Computed values

| compound | symmetry | system | functional | remark | result |
|---|---|---|---|---|---|
| Nb8AsP7 | Amm2 | Pb substituting for P (site 4 of 5), 1 in 14 | MS1 | - | electronic density of states near the Fermi level (within about 0.4 eV) 0.356 states/eV per atom |
| CsHg2TlSe4 | I222 | - | DFT (r2SCAN) | - | density 6.191 g/cm^3; mean nearest-neighbor separation 2.661 Å; unit-cell edge length a 6.986 Å; lattice parameter b 8.589 Å; lattice parameter c 9.426 Å; average distance between Se and its 2 nearest neighbours 2.583 Å |
| LuFe4Al8 | I4/mmm | neutral carbon at an interstitial site, 26-atom cell | DFT-PBEsol | - | max. displacement of host atoms 0.428 Å |
| Co2CuAg4Al | P4mm | - | BEEF-vdW | - | net magnetic moment μ 0.21 Bohr magnetons per atom |
| CaNbRh2 | P4/mmm | (110) surface, 4.4 Å film | DFT-PBEsol | - | specific surface energy 1.40 J/m^2 |
| ZnBi2F12 | P-1 | freestanding sheet, 2 layers | DFT (LDA) | - | electron affinity 8.72 eV |
| Sr4BiTe2Br | I4/mmm | (100) surface, 16.4 Å film | hybrid DFT (HSE06) | - | computed direct band gap 1.659 eV |
| In5N3P2 | R3m | (11-20) surface, 7.5 Å film | optPBE-vdW | doubtful: it includes the strain energy of another functional's geometry | specific surface energy 0.69 J/m^2 |
| V4Mo5 | I4/mmm | - | DFT (r2SCAN) | - | unit-cell edge length a 9.207 Å; lattice parameter c 3.074 Å; density 8.712 g/cm^3; mean nearest-neighbor separation 2.644 Å; min. internuclear distance 2.644 Å |
| ScPdSi | - | (11-20)-oriented film, about 11 Å thick (on the ordered crystal's own axes), with Au for the outermost Pd | DFT-PBEsol | - | work function φ 4.48 eV |
| Ba2MgAs2 | Cmc21 | (100) surface, 6.8 Å film | hybrid DFT (HSE06) | - | specific surface energy 0.83 J/m^2 |
| Nb4V2C3 | P31m | (10-10) surface, 4.6 Å film | hybrid DFT (HSE06) | - | electronic density of states near the Fermi level (within about 0.2 eV) 0.639 states/eV per atom |